DFT results

compound; space group; case; functional; remark; result
Ca2RuO4; Pbca; -; PBEsol+U; -; highest polar LO phonon frequency 709 1/cm
ordered BeSn0.5Ge0.5P2; I-4; at 600 K; r2SCAN; -; "median phonon MFP for thermal transport 160 nm; median phonon group velocity (heat-carrying modes) 3.3 km/s; median heat-carrier lifetime 49 ps"
YMn2O5; Pbam; at 600 K; r2SCAN+U; -; "a-axis κ_ph within one 100 nm crystallite 2.8 W m-1 K-1; intragranular κ_lat along the b axis (grain size 100 nm) 4.1 W m-1 K-1; κ_L ∥ c (within one 100 nm grain) 5.0 W m-1 K-1"
CdC7H2O6·3H2O; P1; -; r2SCAN; signs depend on the cell's orientation; "lattice contribution to the linear electro-optic coefficient r33 -0.23 pm/V; lattice contribution to the linear electro-optic coefficient r22 0.64 pm/V; lattice contribution to the linear electro-optic coefficient r13 1.25 pm/V; lattice contribution to the linear electro-optic coefficient r53 -0.74 pm/V; lattice contribution to the linear electro-optic coefficient r32 0.72 pm/V; lattice contribution to the linear electro-optic coefficient r23 0.64 pm/V"
SrAgAlF6; P-31c; CB electrons; r2SCAN + SOC; -; "Seebeck coefficient at 900 K and a carrier concentration of 1e+18 cm⁻³ -571 μV K⁻¹; Seebeck coefficient at 900 K and a carrier concentration of 1e+19 cm⁻³ -374 μV K⁻¹; Seebeck coefficient at 900 K and a carrier concentration of 1e+20 cm⁻³ -189 μV K⁻¹"
K2BaCr2O8; R-3m; -; r2SCAN; without LO-TO splitting; highest phonon wavenumber at q = 0 (without LO–TO splitting) 945 1/cm
Ag2GaBS4; I-4; -; r2SCAN; -; "maximum longitudinal piezoelectric stress coefficient 0.31 C/m²; maximum longitudinal piezoelectric strain coefficient 8.2 pC/N; highest piezoelectric d constant for shear deformation 20.7 pC/N; abs(d_h) 0.0 pC/N; largest longitudinal piezoelectric voltage constant 93.2 mV m/N; maximum thickness-mode electromechanical coupling coefficient k_t² 1.0 %"
BiTeSe3; P21/m; CB electrons; r2SCAN + SOC; The undoped crystal's own electrons and holes change the coefficient by 10 μV/K or more up to 10²¹ per cm³ at 300 K, up to 10²¹ at 600 K and up to 10²¹ at 900 K, and the second set's often at heavier doping and lower temperature too. Those values hang on the overlap, and on giving electrons and holes the same relaxation time. r2SCAN can close a real gap. HSE06 gives these bands no gap; "maximum S²σ/τ at 300 K 0.20 ×10¹⁰ W/(m K² s); maximum S²σ/τ at 600 K 0.17 ×10¹⁰ W/(m K² s); maximum S²σ/τ at 900 K 0.18 ×10¹⁰ W/(m K² s)"
NiCoGeO4; Imma; -; r2SCAN+U; -; "upper limit of the phonon spectrum 769 1/cm; highest zone-centre LO frequency 753 1/cm; average phonon frequency 377 1/cm; Debye temperature θ_D from the average phonon frequency 724 K; width of the largest phonon bandgap 139 1/cm; energy of zero-point lattice vibrations 70.1 meV per atom"
Sr2Sb2O5; Pnma; at 600 K; r2SCAN; -; "median phonon MFP for thermal transport 20 nm; median phonon group velocity (heat-carrying modes) 2.2 km/s; median heat-carrier lifetime 7.4 ps"
SiSe2; I-42d; -; r2SCAN; -; "refractive index n_⊥ for polarisation normal to c 2.438; refractive index n_c (E ∥ c) 2.459"
chalcopyrite CdSnP2; I-42d; electrons; HSE06 + SOC; -; "Seebeck coefficient at 600 K and a carrier concentration of 1e+18 cm⁻³ -286 μV K⁻¹; Seebeck coefficient at 600 K and a carrier concentration of 1e+19 cm⁻³ -120 μV K⁻¹"